First-principles data

compound; case; functional; remark; interatomic distance from the attacked Sn center to the leaving-group O [Å]; internuclear distance r between the attacked tin and the chlorine of the attacking molecule [Å]; separation between the incoming molecule's Cl and the transferred H [Å]; distance d(O–H) between the leaving and transferred atoms [Å]
non-crystalline SnO2; reaction Sn-O + HCl → Sn-Cl + H-O of one molecule with one Sn-O bond, in the product state for one representative 2.07 Å Sn–O bond, attacked Sn initially coordinated by 5 O, leaving O by 3 Sn at 113° and 128° to that bond; r²SCAN+rVV10; "a learned potential made the glass; other bonds change too; the molecule falls apart with no barrier; the attacked bond doesn't fully break"; 2.05; 2.35; 3.49; 1.03